Calculated properties

When ScCuGe (space group P63mc, No. 186) is calculated with DFT-r2SCAN, the ε′(633 nm) is 19 and the Im(ε) at 633 nm is 37.